Calculated properties

Compound; Space group; Case; Functional; Remark; Result
Si dangling bond with two C back-bonds and one N back-bond near the nitridated SiO₂/4H-SiC(112̄0) interface; -; 0.6 Å into the 4H-SiC from interface 1, total charge 0, reaction: Si• + H2 → Si-H + H; RPBE; "one path at one site in one model; a doubtful saddle; no saddle lies above both ends; the same calculation in HSE06 missed its lab check"; "forward reaction barrier 0.67 eV; reverse barrier 0.00 eV"
cubic carbon; Fd3̄m; substitutional oxygen atom, defects of charge -2 at 1 × 10²⁰ cm⁻³, no scattering by free electrons or holes; HSE06 (partly with r2SCAN force constants) + T-matrix and Boltzmann transport; "the same calculation in r2SCAN missed its lab check on dopants that give free carriers; from a small supercell, whose images affect the defect strongly"; "average inverse relaxation time for phonon-defect scattering at 4 THz (force-constant change ΔK only) 0.49 ns⁻¹; average inverse relaxation time for phonon-defect scattering at 6 THz (force-constant change ΔK only) 3.1 ns⁻¹; average inverse relaxation time for phonon-defect scattering at 8 THz (force-constant change ΔK only) 19 ns⁻¹; average inverse relaxation time for phonon-defect scattering at 12 THz (force-constant change ΔK only) 140 ns⁻¹; average inverse relaxation time for phonon-defect scattering at 16 THz (force-constant change ΔK only) 160 ns⁻¹; average inverse relaxation time for phonon-defect scattering at 24 THz (force-constant change ΔK only) 110 ns⁻¹"
Al₂O₃ with an amorphous structure; -; reaction Al-O + H2 → Al-H + H-O of one molecule with one Al-O bond, at a typical 1.79 Å bond making Al–O–Al angles of 121° and 129°, target Al bonded to 5 O, leaving O to 3 Al; PBE0-D3(BJ) on r2SCAN+rVV10 geometries; "the same calculation in r2SCAN+rVV10 missed its lab check on reaction energies; a learned potential made the glass; other bonds change too; the search is unsure in glasses with a metal; the attacked bond doesn't fully break"; ΔEr with respect to the isolated gas molecule and the empty glass host (exothermic if < 0) 1.80 eV
K–Y pair (neutral atoms, isolated); -; unrestricted formalism, lowest electronic state obtained; scalar-relativistic r2SCAN; -; "expectation value of S² at a separation of 2 Å 2.03; expectation value of S² at a separation of 2.2 Å 2.04; expectation value of S² at a separation of 2.4 Å 2.07; expectation value of S² at a separation of 2.6 Å 2.11; expectation value of S² at a separation of 2.8 Å 2.15; expectation value of S² at a separation of 3 Å 2.18"
the gas-phase dissociative electron attachment e⁻ + SiCpMe → SiMe⁻ + Cp; -; -; r2SCAN-D4//ωB97X-D3(BJ); not checked against measurements; minimum energy thermochemically required for the reaction at 0 K 1.92 eV
the reaction AlH2(MeCp)* → AlH2* + (MeCp)* on Al/Sc-terminated Al3Sc(111); -; -; r2SCAN+rVV10//rev-vdW-DF2; this method puts whole depositions too far uphill; ΔEr (each adsorbed species calculated separately) -0.77 eV
β-ZrF₄(100) surface; -; reaction Zr* + F* + Si(CH3)3(OCH3)(g) → Zr(OCH3)* + SiF(CH3)3(g) at a top Zr atom (originally bonded to 6 F), simulation cell with a 1.54 nm² cross-section parallel to the surface; ωB97M-V//r2SCAN+rVV10; not checked against measurements; reaction energy of the ligand's uptake -0.58 eV
amorphous 4:2:3 indium-gallium-zinc oxide; -; "In atom (neighbours O at 2.15, 2.15, 2.19, 2.23, 2.25 and 2.27 Å; nearest metal Zn at 3.03 Å; 4.32 Å from the defect) at an O vacancy (charge +1; the missing O was bonded to 1 In, 1 Ga and 1 Zn; nearest metals In at 1.5 Å, Zn at 2.1 Å, Zn at 2.8 Å, Ga at 3.2 Å and Ga at 3.4 Å)"; r²SCAN; "a learned potential made the glass; this form is never the stable one in HSE06"; "spin-up minus spin-down s-electron count in the atomic PAW sphere 0.002 electrons; on-site p spin magnetisation within the PAW radius 0.000 electrons; spin-up minus spin-down d occupation in the atom's PAW sphere 0.001 electrons"
gaseous EtCHO⁺; -; doublet, cation of: propanal; ωB97X-D3(BJ); -; zero-point energy 2.229 eV
Y- and Ta-codoped o-ZrO₂ (Pca2₁), Y at 6.25% and Ta at 6.25% of the cation sublattice; -; (001) film, 0% biaxial strain, Zr₂₈Y₂Ta₂O₆₄ SQS cell, homogeneous polarization switching via the tetragonal phase; DFT-LDA; "not checked against measurements; probably an upper bound"; ferroelectric switching barrier 36.1 meV per formula unit
reactant complex of the gas-phase addition Ta((CH3)3CN)(N(CH3)2)3 + N2H4 → Ta((CH3)3CNH)(N(CH3)2)3(NH2NH); -; S = 0; PBE0-D3(BJ)//ωB97X-D3(BJ); not checked against measurements; ΔH_298 with respect to the isolated reactants -39.6 kJ/mol
gas-phase reaction TeH(nPr) → Te + C3H8; -; -; ωB97M-V//PBE0-D3(BJ); "not checked against measurements; the products need a change of spin"; "HTS − H_reactants at 298 K, single step 159.9 kJ/mol; one-step free-energy barrier, ΔG‡, at T = 298 K and p = 1 bar 160 kJ/mol; one-step free-energy barrier, ΔG‡, at T = 500 K and p = 1 bar 160 kJ/mol; one-step free-energy barrier, ΔG‡, at T = 700 K and p = 1 bar 161 kJ/mol"
gas-phase reaction Al(C2H5)3 → AlH(C2H5)2 + C2H4; -; -; PBE0-D3(BJ); -; "imaginary frequency of the transition state (magnitude) 615 cm^-1; r(C···H) of the scissile bond in the transition structure 1.76 Å; r(Al···C) of the scissile bond in the transition structure 2.155 Å; length of the forming Al-H bond in the transition state 1.671 Å"
bare (100) face of TiN; -; "reaction InMe3 → C3H8In* + H* (by C-H scission, on the surface's metal atoms; InMe3 = trimethylindium), cell footprint 1.16 nm²"; RPBE//r2SCAN+rVV10; not checked against measurements; reaction energy from the separated reactants to the adsorbed products 1.40 eV
wurtzite AlN co-doped with Mg on 4.17% of cation sites and O on 4.17% of anion sites; -; zero stress, one Al₄₆Mg₂N₄₆O₂ special quasirandom structure (SQS); r2SCAN+rVV10; -; "O effective coordination number 3.8; mean bond length at O sites 1.925 Å"
Ru(0001) + (2×2)-O_hcp at θ = 1/4; -; "reaction SiMe3(NMe2) → C5H14NSi* + H* (by C-H scission, on the surface's metal atoms; SiMe3(NMe2) = (dimethylamino)trimethylsilane), cell footprint 1.01 nm²"; optB88-vdW//r2SCAN+rVV10; not checked against measurements; reaction energy from the separated reactants to the adsorbed products -0.74 eV
N on O's site in amorphous InGaZnO4; -; at an O site originally bonded to Ga at 2.02 Å, In at 2.11 Å, In at 2.16 Å, In at 2.29 Å, Fermi level at the conduction band minimum, against ½N2 and ½O2; DD-PBE0; "a learned potential made the glass; not checked against measurements, and a related check on crystals missed; a single hole may be bound too weakly; one site in one model"; E_f (q = 0) 5.14 eV
hexagonal lanthana; P3̄m1; hydrogen interstitial, net spin moment: 1 μB for charge 0, 0 μB for charge -1, metastable defect configuration for charge 0; r²SCAN; "one charge is never the lowest (negative U); the host also self-traps holes; from an extrapolated curve; such barriers missed their lab check, and real ones can be far lower"; "classical h⁺ capture barrier (CCD curve crossing, q_initial = -1) 0.01 eV; Marcus activation energy for hole capture by the defect in charge state -1 0.00 eV"
a-HfO₂ between two TiN(001) contacts (5.2 extra O/nm²); -; "O atom (bonded to 1 Ti at 1.83 Å and 2 Hf at 2.07 to 2.10 Å; 2.8 Å from the defect's centre; 1.8 Å into the amorphous HfO2 from the electrode's outer plane) at interstitial O (1.8 Å into the amorphous HfO2 from the electrode's outer plane) in a stack"; PBEsol ΔSCF on r2SCAN geometries; "atoms' shifts narrowly missed their lab check; one small model of the interface; the stack has a lower, rebuilt form; includes a wider rearrangement of the stack; atoms move off their sites"; "O 1s binding energy shift with respect to the same atom without the defect -0.21 eV; initial-state O 1s binding energy shift relative to the same atom in the defect-free structure -0.34 eV; final-state relaxation contribution to the O 1s BE shift vs. the same atom with no defect 0.13 eV"
monoclinic zirconium dioxide; -; substitutional nitrogen on the oxygen site adjacent to substitutional nitrogen on the oxygen site, net charge +4, oxygen site of coordination number 3, defect symmetry C1; HSE06 at r2SCAN's lattice; -; d(N–N) at the defect 1.103 Å
gas-phase reaction NbCl4(NiPr2) → NbCl4 + NiPr2; -; -; a collision-limit estimate on CCSD(T)//PBE0-D3(BJ); not checked against measurements; "log10 of an upper bound on the high-pressure rate constant in s⁻¹ at 200 °C -8.5; log10 of an upper bound on the high-pressure rate constant in s⁻¹ at 300 °C -3.4; log10 of an upper bound on the high-pressure rate constant in s⁻¹ at 400 °C 0.1"
amorphous Si3N4 with 4.3 NH2 and 4.3 NH per nm²; -; "reaction [C11H19O2]* + RuO4 → [C11H19O2]O2RuO2* at a full inhibitor layer of 2,2,6,6-tetramethyl-3,5-heptanedione (enol) (bound by Hthd + NH2* → C11H19O2* + NH3; 1.7 per nm²), less one molecule per cell,, 1.16 nm² cell, gas at 10 Pa"; transition-state theory on rev-vdW-DF2//r2SCAN+rVV10; "not checked against measurements; its edge-sharing tetrahedra may be unusually reactive; one patch of a glass that a learned potential made; the product can fall back, so it assumes a further step that takes 1 s; the reference layer relaxed to a lower form; the slab has a lower form; with estimated vibrations"; "log10 of the net rate per site in s⁻¹ at 150 °C, ignoring competing reactions 0.8; log10 of the net rate per site in s⁻¹ at 250 °C, ignoring competing reactions -1.7; log10 of the net rate per site in s⁻¹ at 350 °C, ignoring competing reactions -3.5"
amorphous SiO₂ film surface with an areal OH density of 4.1/nm²; -; "HfCl4 adsorbed on a full inhibitor layer of (dimethylamino)trimethylsilane (bound by SiMe3(NMe2) + H* → SiC3H9* + C2H7N; 2.8 per nm²), cell footprint 1.45 nm²"; transition-state theory on r2SCAN+rVV10; "not checked against measurements; one patch of a glass that a learned potential made; the slab has a lower form; with estimated vibrations"; "Arrhenius activation energy of molecular desorption at 250 °C 0.41 eV; log₁₀ of the Arrhenius prefactor for desorption of the intact molecule, in s⁻¹, at 250 °C 16.5; log10[k_des,mol (s⁻¹)] at 150 °C 11.5; log10[k_des,mol (s⁻¹)] at 250 °C 12.5; log10[k_des,mol (s⁻¹)] at 350 °C 13.1"
hydroxylated m-HfO₂(1̄11) slab with 2.3 singly coordinated and 2.3 bridge-bonded OH groups per nm² of surface; -; "C atom (in C3H7Cl2Si; bonded to 2 H, C and Si) of reacted Si(nPr)Cl3 (split into C3H7Cl2Si (on Hf and O) and Cl (on Hf)), adsorbed at an areal density of 0.76/nm²"; HSE06 ΔSCF on r2SCAN+rVV10 geometries; "not checked against measurements; other products may be lower"; core-level C 1s binding-energy shift (relative to C bonded to 2 H, C and Si in gaseous Si(nPr)Cl3) -1.33 eV
H-covered Si(001)-2×1 with unrebonded SB steps; -; reaction H* + H* → H2(g) (recombinative desorption) at two neighbouring atoms of a step's edge (Si-H and Ge-H), 4.73 nm² cell; rev-vdW-DF2//r2SCAN+rVV10; "not checked against measurements; a state with two lone dangling bonds may have a lower, spin-polarized form; its electronic state is in doubt"; reaction energy ΔEr to the isolated products 1.94 eV
gas-phase DEA reaction IrO₂Cl + e⁻ → IrOCl⁻ + O; -; -; CCSD(T)//ωB97X-D3(BJ); "not checked against measurements; a large triples correction; a ground state's spin is unsure"; minimum energy thermochemically required for the reaction at 0 K 2.24 eV
wet-etch step in which aqueous OH⁻ breaks the Si-Ge bond of the SiGe cluster model SiH(GeH₃)(SiH₃)-GeH₃; -; 3 additional explicit water molecules, 1 M etchant, direct pathway without adduct formation; ωB97M-V/SMD//B3LYP-D4; this method missed its lab check; "electronic energy change on forming the reactant complex from the isolated reactants -21.8 kJ/mol; electronic energy of the first transition state relative to the separated reactants (Si-O forms, Si-Ge breaks and H transfer) 3.8 kJ/mol; Eel(INT, bond broken, new group on the center) − Eel(separated reactants) -39.1 kJ/mol; electronic energy of TS2 (H transfer) relative to the separated reactants -15.7 kJ/mol; product complex (PC) electronic energy relative to infinitely separated reactants -100.7 kJ/mol"
Pca21-phase HfO₂ doped with 12.5% Al and 6.25% Ce (cation-site basis) and containing 3.12% compensating O vacancies (O-site basis); -; fully relaxed, one Hf₂₆Al₄Ce₂O₆₂ SQS, lowest unconstrained polarization switching pathway found for 32 f.u.; GGA-PBEsol; "not checked against measurements; the path passes a structure below both polar states"; ferroelectric switching barrier 13.2 meV per formula unit
[Ga(C₂H₆O₇P₂)(OH)(H₂O)₃](aq); -; "octahedral, singlet, ligand bound by 2 phosphoryl O, protonated at alcohol O and phosphoryl O ×2; ligand, in any protonation state: 1-hydroxyethane-1,1-diphosphonate"; B3LYP-D4/C-PCM with no outer waters; -; "r(O–H) for the most positive H 0.973 Å; vibrational ZPE 518.8 kJ/mol; gallium coordination number (CN) 6"
amorphous In-Ga-Zn oxide (In:Ga:Zn = 1:1:4); -; mean spectrum of 8 random O atoms, defect-free, quenched sample 4, 1 eV broadening, energy scale calibrated to ZnO's measured peak; r2SCAN with half a core hole; "such values missed their lab check; a learned potential made the glass"; "oxygen K-edge photoabsorption onset (defined by σ reaching 0.25 Mb) 531.67 eV; centre of gravity of the oxygen K-edge X-ray absorption spectrum over 528–548 eV 538.67 eV; photon energy at the only peak of the oxygen K-edge X-ray absorption spectrum 537.0 eV"
gas-phase reaction HfCpCl3 + Si(OSiH3)3 → HfCpCl2 + SiCl(OSiH3)3; -; "second reactant: a molecular model of an E′ centre, which is a threefold Si with an unpaired electron; surface modeled: silica"; PBE0-D3(BJ)//ωB97X-D3(BJ); "not checked against measurements; strong spin-orbit coupling is left out"; 298 K activation enthalpy for the doublet channel measured from the separated-reactant asymptote -4.6 kJ/mol
Ge(110) surface covered with adsorbed hydrogen; -; "reaction Si2H6(g) + H* → SiH3* + SiH4(g) (exchange with a surface group; the molecule's Si atom gives one of its own H atoms to the leaving group, and takes the surface's) at a surface Ge atom, cell cross-section 1.36 nm² parallel to the surface"; transition-state theory on HSE06-D3(BJ)//r2SCAN+rVV10; not checked against measurements; "log10 r (r in s⁻¹ per free site), from the gas phase at 1 Torr and 300 °C -9.4; log10 r (r in s⁻¹ per free site), from the gas phase at 1 Torr and 400 °C -7.6; log10 r (r in s⁻¹ per free site), from the gas phase at 1 Torr and 500 °C -6.2; log k (base 10, s⁻¹) referenced to the adsorbed state, T = 300 °C -2.1; log k (base 10, s⁻¹) referenced to the adsorbed state, T = 400 °C 0.1; log k (base 10, s⁻¹) referenced to the adsorbed state, T = 500 °C 1.8"